hexagonal V2MoSe6 (vanadium molybdenum selenide) (P63/mmc) by vdW-DF-cx → mean atomic volume 19.7 Å3/atom